First-principles data

compound  case  theory  remark  net Bader charge on the adsorbate [e]  vacuum level shift on adsorption [eV]
H2S on am-InGaZnO4 with a surface OH concentration of 6.9×10¹⁴ cm⁻²  non-dissociative adsorption, θ = 0.86 nm⁻²  r²SCAN+rVV10  one small patch, and a learned potential made the glass; the surface is metastable, as it has a lower form; at best metastable, as a reacted form is lower in r2SCAN+rVV10  0.01  0.13